First-principles data

Sr2Ca2Ni3C5 [C2/m] was studied in r2SCAN meta-GGA, where its incompressibility equals 80 GPa.
Y3BiO6 [R-3] was studied in r2SCAN meta-GGA, where its incompressibility equals 141 GPa.